{"formula": "a-SiO2 with a surface OH coverage of 4.1 per nm²", "case": "reaction OH* + CF3COOH → O2CCF3* + H2O, in-plane cell area 1.45 nm², pressure of the gas 10 Pa", "xc": "transition-state theory on HSE06-D3(BJ)//r2SCAN+rVV10", "remark": "r2SCAN+rVV10 missed its lab check on sticking probabilities; one patch of a glass that a learned potential made; the slab has a lower form", "Arrhenius activation energy Ea with the adsorbed state as initial state, T = 250 °C [eV]": 1.12, "log10(k/s⁻¹) from the adsorbed state at 250 °C": 0.8, "log10 kr (reverse reaction, kr in s⁻¹) at 250 °C": 4.4, "decadic logarithm of the reaction probability per incident molecule at 250 °C": -8.6}
{"formula": "CsCl-type RuAl(110) / O (7.9 atoms/nm²) / CsCl-type RuAl(110) stack", "case": "sequence from the lowest layer up, close-packed atomic rows parallel to each other", "xc": "DFT-PBEsol", "remark": "the same calculation in r2SCAN missed its lab check; an idealized interface; the parted faces rebuild", "work of separation at the weakest cut [J/m²]": 3.44}
{"formula": "gas-phase dissociative electron attachment e⁻ + GeH3(SiMe3) → GeH3⁻ + SiMe3", "xc": "CCSD(T)//ωB97X-D3(BJ)", "remark": "not checked against measurements", "minimum energy thermochemically required for the reaction at 0 K [eV]": 1.65}
{"formula": "a-Hf2Si2O5N2", "case": "reaction Hf-O + H2O → Hf-OH + H-O of one molecule with one Hf-O bond, single site chosen for a low-energy product: bond length 1.96 Å, Hf under attack with 6 O neighbors, departing O with 2 Hf neighbors and a bond angle of 147°", "xc": "r2SCAN+rVV10", "remark": "barely checked against measurements; a learned potential made the glass; other bonds change too; probably about 0.2 eV too low, to judge by coupled cluster on molecules; the search is unsure in glasses with a metal; the attacked bond doesn't fully break", "energy of the activated complex relative to the free gas and the bare glass [eV]": -0.74, "reaction barrier measured from the molecule's most stable state beside the bond [eV]": 1.09}
{"formula": "GaN(000-1):H", "case": "reaction GaCH3(g) + H* → GaH(CH3)* (insertion in a surface bond) at a surface N atom, H coverage of 3/4 monolayer, surface supercell of 1.05 nm²", "xc": "HSE06-D3(BJ)//r2SCAN+rVV10", "remark": "not checked against measurements", "adsorption energy before reaction, E(adsorbed) − E(separated) [eV]": -1.42, "ΔE_rxn from the separated reactants to the product [eV]": -1.56}
{"formula": "amorphous In-Ga-Zn oxide (In:Ga:Zn = 2:1:1)", "case": "O atom (bonded to 1 In, 1 Ga and 1 Zn; 3.42 Å from the defect) at interstitial H (charge -1; as a hydroxyl; nearest metals Zn at 2.1 Å, Zn at 2.3 Å, Ga at 2.3 Å, In at 2.7 Å and In at 3.0 Å)", "xc": "DFT-r2SCAN", "remark": "such values missed their lab check; a learned potential made the glass; it may ionize in a larger cell; metals trap two of the electrons, and in HSE06 such forms are almost never as stable as charge +1", "¹⁷O NMR quadrupolar coupling parameter C_Q [MHz]": 4.41, "quadrupole asymmetry parameter η": 0.49}
{"formula": "otherwise H-passivated Si(001) 2×1 strained +3.0% in plane", "case": "reaction Cl* + H* → HCl(g) (recombinative desorption) with one atom from each of two neighbouring top atoms that aren't dimerised (SiH-Cl and SiH-H), 2.51 nm² surface cell", "xc": "ωB97M-V//r2SCAN+rVV10 with a CCSD(T) cluster correction", "remark": "not checked against measurements", "reaction energy to the separated products [eV]": 1.02, "ΔE_rxn (adsorbed products, before desorption) [eV]": 0.87, "energy required to desorb the gaseous product [eV]": 0.14}
{"formula": "HfZrO4", "sg": "Pc", "case": "Si on Hf's site, polar orthorhombic phase, Hf and Zr in alternate (001) planes, charge -1, spin 1/2, about C1 symmetry, nucleus: Zr with 7 O at 2.09 to 2.29 Å, 3.34 Å from the atom with the most spin", "xc": "DFT-HSE06", "⁹¹Zr quadrupole coupling constant CQ [MHz]": 19.6, "η": 0.28, "site spin magnetisation (Voronoi-cell integration) [electrons]": 0.005, "s contribution to the site's PAW-sphere spin magnetisation [electrons]": 0.001, "atomic d spin population ρd (PAW sphere) [electrons]": 0.003}
{"formula": "surface reaction CH3CH(CH3)NC(CH3)NC(CH2)CH2* + O* ⟶ CH3CH(CH2)NC(CH3)NC(CH2)CH2* + OH* on the Cu(111) slab", "xc": "harmonic transition-state theory on optB88-vdW//rev-vdW-DF2", "remark": "the same calculation in rev-vdW-DF2 missed its lab check on barriers", "log10 of the forward rate constant in site⁻¹ s⁻¹ at 200 °C and unit coverages": 0.9, "log10 of the forward rate constant in site⁻¹ s⁻¹ at 300 °C and unit coverages": 3.0, "log10 of the forward rate constant in site⁻¹ s⁻¹ at 400 °C and unit coverages": 4.4, "log10 of the reverse rate constant in s⁻¹ at 300 °C, per site at unit coverages": 4.4}
{"formula": "gas-phase dissociative ionization e⁻ + Nb(NtBu)Cl → NbCl + NtBu⁺ (rearranged) + 2 e⁻", "xc": "PBE0-D3(BJ)//ωB97X-D3(BJ)", "remark": "not checked against measurements", "minimum energy thermochemically required for the reaction at 0 K [eV]": 11.19}
{"formula": "film of Hf0.5Zr0.5O2 on SiO2-covered Si(001)", "case": "O atom (bonded to 1 Si at 1.67 Å, 1 Hf at 2.01 Å and 1 Zr at 2.36 Å; at the SiO2/Hf0.5Zr0.5O2 interface nearest the channel's upper face) in a stack", "xc": "DFT-HSE06", "remark": "one small model of the interface", "q_O (IAO, ground state) [e]": -0.85}
{"formula": "a bilayer of WSSe (S-W-Se from the bottom) on WSe2 in AbA CaC stacking", "case": "sites lettered from the bottom, anions in capitals, strained to a common lattice", "xc": "rev-vdW-DF2 with spin-orbit coupling", "remark": "not checked against measurements", "vacuum-aligned VBM at K (upper-side vacuum) [eV]": -4.361, "VBM weight on layer 1 from the bottom [%]": 99, "VBM weight on layer 2 from the bottom [%]": 1, "EC(K) − E_vac,top [eV]": -3.737, "layer 1 contribution to the CBM (layers counted from the bottom) [%]": 0.00, "layer 2 contribution to the CBM (layers counted from the bottom) [%]": 100}
{"formula": "monoclinic HfO2", "case": "osmium incorporated on the hafnium sublattice, N↑ − N↓ equivalent to 1 μB at q = +3 and 2 μB at q = +2", "xc": "HISS", "offset ΔQ of the potential energy curve minima for charge states +3 and +2 [amu^½ Å]": 2.24, "largest shift in atomic position between the relaxed +3 and +2 charge states [Å]": 0.12}
{"formula": "the reaction Ti(NH)I2* → Ti(NH)I* + I* on N/Ti-terminated TiN(100)", "xc": "RPBE//rev-vdW-DF2", "remark": "no saddle was found on the path", "Ea along the proposed path (from the adsorbed reactant) [eV]": 0.80}
{"formula": "amorphous In-Ga-Zn oxide (In:Ga:Zn = 10:1:1)", "case": "O atom (neighbours In at 2.08 Å (which has 5 O), In at 2.14 Å (6 O), In at 2.25 Å (6 O)), defect-free, quenched sample 4, 1 eV broadening, energy scale calibrated to ZnO's measured peak", "xc": "r2SCAN with half a core hole", "remark": "not checked against measurements; a learned potential made the glass", "cross section at the 1st of 3 maxima in the O K-edge NEXAFS spectrum [Mb]": 1.16, "σ_peak (O K-edge, 2nd of 3 peaks) [Mb]": 0.83, "σ_abs at the 3rd of 3 O K-edge peaks [Mb]": 0.75}
{"formula": "gaseous OsO2F⁻", "case": "singlet, anion of: fluorodioxoosmium", "xc": "ωB97X-D3(BJ)", "vibrational zero-point energy [eV]": 0.201}
{"formula": "gas-phase reaction Ge(NEtMe)4 → GeH(NEtMe)3 + MeN=CHMe", "xc": "PBE0-D3(BJ)", "remark": "not checked against measurements", "ΔH‡ (298 K), one step [kJ mol⁻¹]": 281.2, "activation entropy ΔS‡ at T = 298 K and p = 1 bar for a single step [J/(mol K)]": 5}
{"formula": "β-Si3N4", "sg": "P63/m", "case": "interstitial Ta, charge -2, spin 1/2, about C1 symmetry, nucleus: Si with 4 N at 1.83 to 1.93 Å, 2.85 Å from the atom with the most spin", "xc": "DD-PBE0 on HSE06 geometries", "remark": "a lower, rearranged state exists; the isotropic part lacks core polarization", "A_iso(²⁹Si) [MHz]": 38.5, "A_dip(²⁹Si) (A∥ = A_iso + 2A_dip) [MHz]": 1.42}
{"formula": "a (100) superlattice of rutile TiO2 and GeO2", "case": "5 and 1 cation planes in turn, stress-free, space group P2/m, the ideal rutile cell's axes", "xc": "r2SCAN+rVV10", "remark": "not checked against measurements", "a [Å]": 4.564, "lattice parameter b [Å]": 4.556, "unit cell parameter c [Å]": 2.935, "volume per formula unit [Å^3]": 30.51, "maximum deviation from 90° of the angles between lattice vectors [deg]": 0.2}
{"formula": "amorphous InGaZnO_x (In/Ga/Zn molar ratio 3/1/1)", "case": "In atom (bonded to 6 O; 3.74 Å from the defect) at an O vacancy holding two H (charge +2; as one H on metal and a hydroxyl; the missing O was bonded to 2 In and 2 Zn; nearest metals In at 2.0 Å, Zn at 2.2 Å, In at 2.4 Å, Zn at 2.7 Å and Zn at 3.1 Å)", "xc": "DFT-r2SCAN", "remark": "such values missed their lab check, which had only other elements; a learned potential made the glass", "¹¹⁵In quadrupole coupling C_Q (eQV_zz/h) [MHz]": -272, "quadrupole asymmetry parameter η": 0.56}
{"formula": "amorphous InGaO_x (In/Ga = 1/1)", "case": "Ga atom (bonded to 6 O; 3.72 Å from the defect) at an O vacancy holding one H (charge -1; as H on metal; the missing O was bonded to 1 In and 2 Ga; nearest metals In at 1.5 Å, Ga at 1.7 Å, Ga at 2.7 Å, Ga at 3.5 Å and In at 3.7 Å)", "xc": "HSE06 on r2SCAN geometries", "remark": "such values missed their lab check; a learned potential made the glass; metals trap two of the electrons, and in HSE06 such forms are almost never as stable as charge +1", "⁷¹Ga quadrupolar coupling constant C_Q [MHz]": -18.0}
{"formula": "gaseous Ir(iPr-amd)(CO)2⁻", "case": "doublet, anion of: dicarbonyl(N,N'-diisopropylacetamidinato)iridium", "xc": "ωB97X-D3(BJ)", "angle N-Ir-N [deg]": 60}
{"formula": "β-Ga2O3 (C2/m) with Br on 2.78% of the O sites (1.6×10²¹ cm⁻³)", "case": "periodic array of neutral dopants, site beside 3 Ga (1 of them tetrahedral), at the undoped r2SCAN lattice, no spin-orbit coupling", "xc": "TASK on r2SCAN geometries", "remark": "not checked against measurements; forms that distort the whole host were lower", "EF − EC (undoped host with the same number of electrons in jellium) [eV]": 1.288}
{"formula": "gas-phase reaction Rh(acac)3 → Rh(acac)2(CH3) + CH3C(O)CHCO", "case": "acac: acetylacetonate", "xc": "r2SCAN-D4//PBE0-D3(BJ)", "remark": "the same calculation in ωB97M-V missed its lab check on main-group barriers; a bond opens before this saddle, over an unknown barrier", "enthalpy of activation at 298 K for a single step [kJ mol⁻¹]": 225.3}
{"formula": "gas-phase dissociation nPrSH → CH3CH2CH2S + H", "case": "parent molecule: 1-propanethiol", "xc": "B2GP-PLYP-D3(BJ)//ωB97X-D3(BJ)", "remark": "not checked against measurements", "bond dissociation energy (BDE) at 0 K [eV]": 3.56}
{"formula": "gas-phase reaction [In(NHtBu)3]2 → 2 In(NHtBu)3", "xc": "a collision-limit estimate on ωB97M(2)//PBE0-D3(BJ)", "remark": "not checked against measurements", "log10 of an upper bound on the high-pressure rate constant in s⁻¹ at 200 °C": -0.5, "log10 of an upper bound on the high-pressure rate constant in s⁻¹ at 300 °C": 3.6, "log10 of an upper bound on the high-pressure rate constant in s⁻¹ at 400 °C": 6.4}
{"formula": "substitutional Cu on the Sn site in freestanding 1T-SnS2 monolayer", "xc": "dielectric-dependent range-separated hybrid r2SCAN", "remark": "the defect holds the carrier little better than the perfect sheet does; the same atoms are lower as another defect; a charge is only barely stable; such values missed their lab check", "double donor level (+1/+2) above Ev [eV]": 0.66, "double donor level (+1/+2) below Ec [eV]": 2.93, "position of the +2/+1 defect transition level relative to E_vac [eV]": -7.37}
{"formula": "low-density amorphous InGaZnO4 (4.75 g/cm³)", "case": "Ga atom (neighbours O at 1.79, 1.81, 1.84 and 1.84 Å; nearest metal In at 2.97 Å; 2.38 Å from the defect) at interstitial H (charge +1; as a hydroxyl; nearest metals Ga at 2.4 Å, Zn at 2.6 Å, Ga at 3.2 Å, In at 3.2 Å and Ga at 3.4 Å)", "xc": "DFT-r2SCAN", "remark": "such values missed their lab check; a learned potential made the glass; includes a lasting rearrangement of the glass", "⁷¹Ga quadrupolar coupling constant C_Q [MHz]": 15.6, "quadrupole asymmetry parameter η": 0.77}
{"formula": "Be-doped GaN (P63mc, 6.25% of Ga sites substituted, 2.7×10²¹ cm⁻³)", "case": "periodically repeated neutral dopants, lattice constants fixed at the undoped r2SCAN values, no SOC", "xc": "HSE06 on r2SCAN geometries", "remark": "this method missed its lab check", "calculated Δ(EC − EV) of the pristine host with the same density p of jellium-compensated holes [eV]": -0.048, "upward shift of the absorption onset energy (pristine host, same hole density, uniform neutralising background) [eV]": 0.483, "hole optical effective mass (undoped host, same hole concentration, jellium background) [m_0]": 1.26, "unscreened plasma energy of the pristine host with as many holes and a uniform compensating background charge [eV]": 1.74}
{"formula": "polar orthorhombic (Pca21) Hf0.25Zr0.75O2", "case": "stress-free, one quasi-random Zr24Hf8O64 cell, lowest unconstrained path found for polarization reversal in 32 formula units", "xc": "r2SCAN+rVV10", "remark": "not checked against measurements; its saddle is one of uniform reversal", "polarization switching barrier [meV per formula unit]": 51.1}
{"formula": "the gas-phase dissociative ionization e⁻ + C2F5CN → CF2CF2CN⁺ + F + 2 e⁻", "case": "parent molecule: pentafluoropropionitrile", "xc": "B2GP-PLYP-D3(BJ)//ωB97X-D3(BJ)", "remark": "this method's mean absolute error is over its lab check's limit", "minimum energy thermochemically required for the reaction at 0 K [eV]": 14.64}
{"formula": "amorphous InGaZnO_x (In/Ga/Zn molar ratio 1/2/1)", "case": "O atom (bonded to 3 Ga; 2.95 Å from the defect) at an O vacancy (charge +2; the missing O was bonded to 2 Ga and 1 Zn; nearest metals Zn at 2.1 Å, Ga at 2.7 Å, Ga at 2.9 Å, Ga at 3.3 Å and Ga at 3.3 Å)", "xc": "DFT-r2SCAN", "remark": "such values missed their lab check; a learned potential made the glass; includes a lasting rearrangement of the glass", "¹⁷O NMR quadrupolar coupling parameter C_Q [MHz]": 5.85, "quadrupole asymmetry parameter η": 0.57}